First-principles data

compound, system, theory, remark, result
α-cristobalite SiO2(101) with 4.9 Q³ silanols/nm², "C atom (in C9H24HfN3O3; bonded to 2 H, N and C; one of 2 alike) of the adsorbed product of the step O-Hf(NEtMe)3* + O3 → O-Hf(NEtMe)2(NMeCHMe-OOOH)* (earlier: Hf(NEtMe)4 binds at O-H and loses NEtMe as HNEtMe), at a coverage of 0.61/nm²", PBEsol ΔSCF on r2SCAN+rVV10 geometries, "its lab check passed, but had no case like this; the product may have lower forms", BE(C 1s) relative to E_vac of the surface prior to adsorption (single-line experimental calibration) 290.75 eV
hydroxylated m-HfO2(-111) with terminal and bridging OH coverages of 2.3 and 2.3 nm⁻², "C atom (in C12H15HfO; bonded to H, 2 C and Hf; one of 8 alike) of the adsorbed product of the step O-Hf(MeCp)2(OMe)* + H2O → O-Hf(MeCp)2(OH)* + MeOH (earlier: Hf(MeCp)2Me(OMe) binds at O-H and loses Me as CH4), at a coverage of 0.76/nm²", PBEsol ΔSCF on r2SCAN+rVV10 geometries, "its lab check passed, but had no case like this; the product may have lower forms", BE(C 1s) relative to E_vac of the surface prior to adsorption (single-line experimental calibration) 289.75 eV
"Mo(110), with half a layer of O in threefold hollows (2×1)", "C atom (in C6H18HfN3; bonded to 3 H and N; one of 6 alike) of reacted Hf(NMe2)4 (split into C6H18HfN3 (on Mo and O) and C2H6N (on Mo)), coverage 0.89 per nm²", PBEsol ΔSCF on r2SCAN+rVV10 geometries, "its lab check passed, but had no case like this; other products may be lower", binding energy Eb of the carbon 1s level with respect to the Fermi energy after calibration to one experimental line 285.20 eV
bare (100)-oriented silicon surface with asymmetric dimers in a primitive (2×2) pattern, "C atom (in C9H24HfN3; bonded to 3 H and N; one of 3 alike) of the adsorbed product of the step Hf(NEtMe)4 → Hf(NEtMe)3* + NEtMe*, at a coverage of 0.85/nm²", r2SCAN ΔSCF on r2SCAN+rVV10 geometries, "its lab check passed, but had no case like this; the product may have lower forms", BE(C 1s) relative to E_vac of the surface prior to adsorption (single-line experimental calibration) 290.98 eV
β-Si3N4(0001) with 6.0 NH2 and 6.0 NH per nm², "C atom (bonded to O and 2 C) of intact adsorbed hexafluoroacetylacetone (enol), coverage 0.67 per nm²", r2SCAN ΔSCF on r2SCAN+rVV10 geometries, "its lab check passed, but had no case like this; at best metastable, as a reacted form is lower", BE(C 1s) relative to E_vac of the surface prior to adsorption (single-line experimental calibration) 290.20 eV
0.25 ML O(hcp)/Ru(0001)-(2×2), "C atom (bonded to 2 H, N and C; C-N 1.41 Å, C-C 1.51 Å) of intact adsorbed NEt3, at a coverage of 0.99/nm²", RPBE ΔSCF on r2SCAN+rVV10 geometries, "its lab check passed, but had no case like this", binding energy Eb of the carbon 1s level with respect to the Fermi energy after calibration to one experimental line 285.14 eV
clean surface of InGaZnO4 in the amorphous phase, "C atom (bonded to 2 H, C and Zn, and to Zn of the surface) of intact adsorbed ZnEt2, at a coverage of 0.86/nm²", HSE06 ΔSCF on r2SCAN+rVV10 geometries, "its lab check passed, but had no case like this; one small patch, and a learned potential made the glass; at best metastable, as a reacted form is lower", BE(C 1s) relative to E_vac of the surface prior to adsorption (single-line experimental calibration) 290.39 eV
bare alpha-Al2O3 (0001), "C atom (in C4H10Ga; bonded to 3 H and C; C-C 1.54 Å) of reacted GaEt3 (split into C4H10Ga (on Al and O) and C2H5 (on Al)), at a coverage of 0.73/nm²", PBEsol ΔSCF on r2SCAN+rVV10 geometries, "its lab check passed, but had no case like this; other products may be lower", BE(C 1s) relative to E_vac of the surface prior to adsorption (single-line experimental calibration) 290.00 eV
pristine (10-10)-oriented slab of wurtzite-phase ZnO, "C atom (in C3H8N; bonded to 2 H, N and C) of the adsorbed product of the step Hf(NEtMe)4 → Hf(NEtMe)3* + NEtMe*, at a coverage of 0.75/nm²", PBEsol ΔSCF on r2SCAN+rVV10 geometries, "its lab check passed, but had no case like this; the product may have lower forms", BE(C 1s) relative to E_vac of the surface prior to adsorption (single-line experimental calibration) 290.17 eV
monoclinic ZrO2(-111) hydroxylated to 4.5 bridged OH groups/nm², "C atom (in C6H4N3; bonded to H and 2 C; one of 4 alike) of reacted benzotriazole (split into C6H4N3 (on Zr) and H (on O)), at a coverage of 0.75/nm²", HSE06 ΔSCF on r2SCAN+rVV10 geometries, "its lab check passed, but had no case like this; other products may be lower", BE(C 1s) relative to E_vac of the surface prior to adsorption (single-line experimental calibration) 289.71 eV
clean (110)-oriented RuAl surface, "C atom (bonded to 3 H and O) of intact adsorbed SiMe3(OMe), at a coverage of 1.00/nm²", RPBE ΔSCF on r2SCAN+rVV10 geometries, "its lab check passed, but had no case like this; at best metastable, as a reacted form is lower", binding energy Eb of the carbon 1s level with respect to the Fermi energy after calibration to one experimental line 286.28 eV